At the mTASK level, NaLuTe2 (P3m1) (P3m1 ordering, 25% unlike pairs) shows a theoretical energy gap of 0.00 eV. According to AM05, MgZn2InGaO6 (Pm) has a theoretical energy gap of 1.11 eV. According to GGA-PBEsol, CaSbO3 (C2/m) has a theoretical energy gap of 1.11 eV. According to B1WC, carbon dioxide phase I has a theoretical energy gap of 8.51 eV. At the HSE level, MgLaNi2In2 (P-3m1) shows a theoretical energy gap of 0.00 eV. At the PBEsol+D3(BJ) level, Ba2MgCd4Al3 (P-4m2) shows a theoretical energy gap of 0.00 eV. At the GGA-PBEsol level, CrZn (P4/nmm) (up-down-up-down spin configuration) shows a theoretical energy gap of 0.00 eV. At the GGA-PBEsol level, gamma''-NbNi3 (I4/mmm) shows a theoretical energy gap of 0.00 eV. At the GGA-PBEsol level, Cu2FeAl (Fm-3m) (remark: not the ground state) shows a theoretical energy gap of 0.00 eV. According to HISS, ScNb3C2P2 (P3m1) (+1% strain along [1-100], no Poisson relaxation) has a theoretical energy gap of 0.00 eV. According to SCAN, ScCo2C (P6_222) has a theoretical energy gap of 0.00 eV. According to PBE0, MgCdPbHgSe4 (I-4) (at 1.5 gigapascals) has a theoretical energy gap of 2.29 eV. According to LDA, TaPd6Zn (P4/mmm) (at 6 gigapascals) has a theoretical energy gap of 0.00 eV. According to WC, Rb5AuO2Se (P4/mmm) has a theoretical energy gap of 1.42 eV. According to MS2, Ga2Se2Te (I4_1md) ((100)-plane biaxial strain: +0.5%) has a theoretical energy gap of 2.06 eV. According to HSE06+D3(BJ), TaNbS4 (P-3m1) has a theoretical energy gap of 0.00 eV.